Li2AgSn2 (space group I41/amd), (001) surface, 14.9 Å film by PET-OMat-S (machine-learned potential) => E_surf 0.88 J m-2
tetragonal InAgSe₂(110) surface, 12.9 Å thick layer by GGA-PBE (remark: doubtful: it includes the strain energy of another functional's geometry) => E_surf 0.27 J m-2
orthorhombic NbZrHfN₃(010) surface (space group Imm2), 6.7 Å thick layer by GGA-PBEsol => E_surf 1.63 J m-2
monoclinic ordered Mg₀.₂₅Zn₀.₇₅O(010) surface (space group Cm), 6.5 Å thick layer by SevenNet-l3i5+D3(BJ) (machine-learned potential) => E_surf 1.30 J m-2
hexagonal ordered Na₀.₇₅Li₀.₂₅S(112̄0) surface (space group P6̄m2), 8.6 Å thick layer by PBE+D3(BJ) (remark: doubtful: it includes the strain energy of another functional's geometry) => E_surf 0.54 J m-2
rhombohedral Al₂AgNi(112̄0) surface (space group R3m), 7.1 Å thick layer by GGA-PBE => E_surf 1.10 J m-2
tetragonal AlAg₂SrSb(100) surface (space group I4mm), 8.9 Å thick layer by PET-OMat-S (machine-learned potential) => E_surf 0.64 J m-2
VIr3 (space group I4/mmm), (100) surface, 7.6 Å film by r2SCAN meta-GGA (remark: doubtful: it includes the strain energy of another functional's geometry) => E_surf 3.26 J m-2
monoclinic NiPdSi₂(100) surface (space group P2₁), 4.5 Å thick layer by GGA-PBE (remark: doubtful: it includes the strain energy of another functional's geometry) => E_surf 0.73 J m-2
B2 NiAl (space group Pm-3m), (110) surface, 12.2 Å film by RPBE (remark: doubtful: it includes the strain energy of another functional's geometry) => E_surf 1.38 J m-2
orthorhombic Au₂Ag(010) surface (space group Immm), 6.1 Å thick layer by WC (remark: doubtful: it includes the strain energy of another functional's geometry) => E_surf 1.36 J m-2
CrB-type NbB(001) surface (space group Cmcm), 6.3 Å thick layer by MACE-MPA-0 (machine-learned potential) => E_surf 2.88 J m-2
monoclinic Ti₅ZrN₆(100) surface (space group C2/m), 19.2 Å thick layer by r²SCAN+rVV10 => E_surf 2.07 J m-2
Cu(001) surface, 10.7 Å thick layer by r2SCAN meta-GGA => E_surf 1.75 J m-2; vs measured: Cu (Fm-3m): mean surface energy 1.72 J/m² (solid at melting point)
white tin (Sn), (001) face, 6.5 Å thick layer by SevenNet-l3i5 (machine-learned potential) => E_surf 0.20 J m-2; vs measured: Sn (I41/amd): mean surface energy 0.685 J/m² (at the melting point)
cubic Au(110) surface (space group Im3̄m), 6.9 Å thick layer by GGA-PBEsol => E_surf 1.04 J m-2; vs measured: Au (fcc, Fm-3m): mean surface energy 1.4 J/m² (solid surface tension)
orthorhombic WCoP(001) surface (space group Pnma), 13.5 Å thick layer by GGA-PBE => E_surf 2.43 J m-2
rock-salt SnSe(001) surface (space group Fm3̄m), 8.9 Å thick layer by MS2 => E_surf 0.28 J m-2
GaN(101̄0) surface, 8.3 Å thick layer by PET-OMAD-S (machine-learned potential) => E_surf 1.69 J m-2
Tl (space group P63/mmc), (0001) surface, 13.9 Å film by CHGNet 0.3.0 (machine-learned potential) => E_surf 0.18 J m-2; vs measured: Tl (phase not stated): mean surface energy 0.56 J/m² (553 K)
trigonal Ru₉Nb₂Ta(0001) surface (space group P3̄m1), 20.0 Å thick layer by GGA-PBEsol => E_surf 2.59 J m-2
monoclinic Cu₂Pd₅(100) surface (space group C2/m), 16.4 Å thick layer by GGA-PBEsol (remark: doubtful: it includes the strain energy of another functional's geometry) => E_surf 1.86 J m-2
rhombohedral ordered Mg₀.₅Cd₀.₅Se(112̄0) surface (space group R3̄m), 3.9 Å thick layer by GGA-PBEsol => E_surf 0.47 J m-2
orthorhombic NiPt₂Pd(110) surface (space group Pmmm), 8.9 Å thick layer by MACE-MPA-0 (machine-learned potential) => E_surf 1.56 J m-2